Calculated properties

ωB97M-V/C-PCM//B3LYP-D4 gives the aqueous cleavage of the Si-O bond of Si(OH)3-OC2H5 (a cluster model of deposited SiO2) by HF2⁻ (3 further explicit waters, etchant at 1 mol/L, associative path) (remark: this method missed its lab check) a ΔG‡ at 25 °C (maximum rise in G from the reactants or any prior minimum) of 48.8 kJ mol⁻¹ and a base-10 logarithm of the per-bond Eyring rate in s⁻¹ at 25 °C and an etchant concentration of 1 mol L⁻¹ of 4.2.
HSE06 ΔSCF on r²SCAN+rVV10 geometries predicts that a surface Al atom (bonded to 3 N, and to O of the adsorbate; level with the adsorbate-free surface's top heavy atom) beside intact adsorbed HCOOH on bare AlN(10-10) (coverage 1.08 per nm²) (remark: its lab check passed, but had no case like this; at best metastable, as a reacted form is lower) has an Al 2p3/2 binding energy shift relative to the substrate peak of 0.57 eV.
optB88-vdW//rev-vdW-DF2 predicts that CHCHCHCHCH* → CHCHCHCHC* + H* on Ru(0001) (remark: the same calculation in rev-vdW-DF2 missed its lab check) has an E_TS − E_IS, with the adsorbed reactant as initial state of 0.16 eV.
one-shot HSE06 on r²SCAN+rVV10 orbitals and geometries gives a freestanding (110)-oriented monoclinic HfO2 (P21/c) thin film with a thickness of 8 cation layers (double-sided H2O adsorption, 1 per side per 38 Å² cell) (remark: not checked against measurements; sensitive to the arrangement of H; the k-mesh can miss a band edge) an ionisation energy (mean of both faces) of 7.59 eV, an E_ea averaged over the two sides of 1.76 eV and a calculated band gap (counting any surface states) of 5.8 eV.
HSE06 on r²SCAN geometries predicts that an In atom (with a share of the trapped electrons; neighbours O at 2.06, 2.10, 2.20 and 2.35 Å; nearest metal Ga at 2.63 Å; 2.16 Å from the defect) at an O vacancy (charge 0; the missing O was bonded to 1 In and 2 Ga; nearest metals Ga at 1.9 Å, In at 2.2 Å, Ga at 3.0 Å, In at 3.0 Å and Zn at 3.5 Å) in InGaZnO4 (amorphous) (remark: such values missed their lab check, which had only other elements; a learned potential made the glass; includes a lasting rearrangement of the glass) has a quadrupole coupling constant C_Q of ¹¹⁵In of 343 MHz and an asymmetry parameter η of the electric field gradient tensor of 0.35.
PBEsol on r²SCAN+rVV10 geometries predicts that a free-standing (011) film of 4 cation layers cut from polar orthorhombic (Pca21) ZrO2 (polar axis c, with 1 × (OH⁻ added on the positive face and H⁺ added on the negative face) per 38 Å² cell) (remark: not checked against measurements) has a surface energy per unit area (mean of both faces, relative to the crystal and free H2O at 0 K) of 1.0 J/m2, an energy measured from the monoclinic (P21/c) bulk and a reservoir of free H2O at 0 K of 614.4 meV per cation and a parent bulk phase energy with the monoclinic (P21/c) bulk set to zero of 52.3 meV per cation.
HSE06 on r²SCAN+rVV10 geometries predicts that Pca2_1 ZrO2:Si with 3.12% Si on the cation sublattice and 3.12% uncompensated O vacancies on the O sublattice (unstressed, one Zr31SiO62 SQS, uniform polarization inversion, polar → tetragonal → reversed polar) has a calculated band gap (at the transition state) of 2.0 eV.
transition-state theory on HSE06-D3(BJ)//r²SCAN+rVV10 gives the reaction N-H* + AlMe3 → N-AlMe2* + CH4 (AlMe3 = trimethylaluminium) on amorphous Si3N4 with 4.3 NH2 and 4.3 NH per nm² (1.16 nm² cell, gas at 10 Pa) (remark: r2SCAN+rVV10 missed its lab check on sticking probabilities; its edge-sharing tetrahedra may be unusually reactive; one patch of a glass that a learned potential made; the slab has a lower form) an Arrhenius activation energy of the reaction from the adsorbed state at 250 °C of 0.99 eV, a base-10 logarithm of the unimolecular rate constant from the adsorbed state in s⁻¹ at 250 °C of 3.0, a log10(k_rev/s⁻¹) at 250 °C of 1.5 and a log10 γ (γ = reaction probability per collision) at 250 °C of -0.2.
DFT (LDA) predicts that WS2 (4 ML, layer sequence AbA BcB CbC BcB) (stacking listed bottom to top, anions in uppercase) (remark: not checked against measurements) has an E_v vs. top-surface vacuum level of -5.323 eV and a conduction-band minimum (CBM) measured from the upper-surface vacuum level of -4.331 eV.
RPBE//rev-vdW-DF2 predicts that adsorbed WHOCl3 on W(110) (remark: the same calculation in rev-vdW-DF2 missed its lab check; some starts fell apart, so it may be short-lived) has an E_f (vs. W(s), HCl(g), H2O(g), H2(g)) of -3.58 eV.
CCSD(T)//ωB97X-D3(BJ) gives the gas-phase dissociative ionization e⁻ + ReMe3 → ReMe2 + CH3⁺ + 2 e⁻ (remark: not checked against measurements) a thermochemical reaction threshold ΔE(0 K) of 12.35 eV.
ωB97M-V/SMD//B3LYP-D4 predicts that the aqueous cleavage of the Si-O bond of Si(OSiH3)2(CH3)-OSiH3 (a cluster model of a low-k organosilicate) by water (helped by ethylenediamine) (3 further explicit waters, etchant at 1 mol/L, an alternative to the lowest path found, associative path) (remark: this method missed its lab check) has a ΔG‡ at 25 °C (maximum rise in G from the reactants or any prior minimum) of 66.2 kJ mol⁻¹.